Computed values

Within rev-vdW-DF2, Pd3Sb2Sn3 (R-3m) (remark: doubtful: it includes the strain energy of another functional's geometry) is found to have an E<sub>f</sub> of 0.07 eV/atom.

Within PBEsol+DMFT, monoclinic RuFeP<sub>2</sub> (P2<sub>1</sub>/m) ((001) biaxial strain, ε = -0.5%) is found to have a largest local d moment surviving at long times in the paramagnet of 0.288 Bohr magnetons, a max. instantaneous d moment of 1.638 Bohr magnetons and a quasiparticle mass enhancement of 1.407.

Within PET-OMat-S (machine-learned potential), monoclinic Sr<sub>2</sub>Ca<sub>3</sub>Ni<sub>2</sub> (C2/m) (using the Sr<sub>2</sub>Ca<sub>3</sub>Pt<sub>2</sub> cell parameters) is found to have a shear modulus (VRH average) of 12.68 GPa, a Young's modulus E in the Hill approximation of 32.10 GPa, a Poisson's ratio ν<sub>H</sub> in the Hill approximation of 0.266, a longitudinal wave velocity of the polycrystalline aggregate of 3.583 km/s, an aggregate shear-wave velocity V<sub>S</sub> of 2.023 km/s and a Debye temperature derived from elastic moduli of 211.9 K.

Within SevenNet-0 (machine-learned potential), rhombohedral V<sub>3</sub>IrGaTe<sub>8</sub> (R3m) is found to have a shear modulus (VRH average) of 12.84 GPa, a Young's modulus E in the Hill approximation of 35.05 GPa, a c<sub>11</sub> of 57.44 GPa, a c<sub>12</sub> of 31.54 GPa, a c<sub>13</sub> of 37.66 GPa and a c<sub>33</sub> of 64.71 GPa.

orthorhombic CdHg<sub>2</sub>S<sub>2</sub>Se (Cmc2<sub>1</sub>) was studied in B3LYP, where its computed energy gap equals 1.10 eV.

Within DD-r2SCANH, BaB2GeO6 (R-3) is found to have a computed direct band gap of 8.076 eV.

hexagonal U<sub>2</sub>Mn<sub>3</sub>Si (P6<sub>3</sub>/mmc) was studied in DFT-PBEsol (remark: doubtful), where its computed energy gap equals 0.00 eV.

VAu2 (Cmcm) was studied in DFT-r2SCAN, where its net magnetization equals 0.00 μB per atom.

Within RPA@r2SCAN, hexagonal CrN<sub>2</sub> (P-6m2) is found to have an E<sub>f</sub> of -0.20 eV/atom.

tetragonal InAl<sub>4</sub>As<sub>4</sub>Sb (I-4m2) (at 2 GPa) was studied in PET-OMat-S (machine-learned potential), where its mean atomic volume equals 25.1 A^3/atom.

hexagonal Li<sub>2</sub>Ba<sub>2</sub>PBi (P-6m2) was studied in DFT-PBEsol (remark: without LO-TO splitting), where its highest-frequency Γ mode without LO–TO splitting equals 383 cm⁻¹.

Within DFT-PBEsol, trigonal La<sub>3</sub>TiAl<sub>2</sub>O<sub>9</sub> (P-3m1) ((11-20) biaxial strain, ε = -1.5%) is found to have a net magnetization of 0.06 μB per atom.